Computed values

Mg3ZnS2Se2 (space group I4/mmm), +2.25% [100] uniaxial strain
functional: PBEsol
theoretical VBM–CBM gap: 0.2 eV

TiSi3O8 (space group Fmm2)
functional: r2SCAN
remark: doubtful
conduction-band effective mass: 6.64 m0

LaLuO3 (space group P3m1)
functional: MACE-MPA-0 (machine-learned potential)
elastic stiffness constant C11: 169.3 GPa
elastic stiffness constant C12: 150.2 GPa
elastic stiffness constant C13: 74.75 GPa
elastic stiffness constant C33: 147.1 GPa
elastic stiffness constant C44: 49.58 GPa

NdOBr (space group P4/nmm)
functional: LAK
remark: not the ground state
maximum site-projected spin moment: 2.790 μ_B

Bi2FeAlO6 (space group R3), (11-20) plane strained biaxially by +0.8%
functional: PBE
maximum site-projected spin moment: 3.929 μ_B
strain-induced change in total energy: 0.635 meV atom⁻¹
direction-averaged in-plane stress σip (positive for tension): 1.310 GPa

La2ScV (space group Pmm2)
functional: PBEsol
remark: doubtful
average volume per atom: 26 Å3/atom

Li4AsF (space group R-3m)
functional: PET-MAD-S 1.6 (machine-learned potential)
elastic stiffness constant C11: 74.56 GPa
elastic stiffness constant C12: 22.15 GPa
elastic stiffness constant C13: 30.34 GPa
elastic stiffness constant C33: 79.65 GPa
elastic stiffness constant C44: 26.35 GPa

CaYSbS (space group P4/mmm)
functional: LDA
average DOS within approximately ±0.2 eV of the Fermi level: 0.054 states/eV per atom

NbIr (space group Pmma)
functional: PBEsol
average DOS within approximately ±0.2 eV of the Fermi level: 0.984 states/eV per atom
average Fermi velocity: 4.170 10⁵ m/s

ScNbO4 (space group Cmmm), applied [100]–[001] shear of +2.4%
functional: r2SCAN
hole conductivity effective mass (directional harmonic mean): 2.055 m0
strain-induced change in total energy: 2.810 meV atom⁻¹
τ_shear: 3.142 GPa

Ga4PAs3 (space group Amm2)
functional: GFN1-xTB (tight binding)
polycrystalline shear modulus in the Voigt-Reuss-Hill approximation: 30.28 GPa
Young's modulus E in the Hill approximation: 77.76 GPa
ν (Hill average): 0.284
Vickers hardness HV from an empirical formula: 4.572 GPa
longitudinal sound velocity vl (polycrystalline): 4.622 km s⁻¹
speed of sound (shear waves, polycrystal): 2.538 km s⁻¹

TaW2 (space group I4/mmm)
functional: PBE
ΔHf: -0.1 eV per atom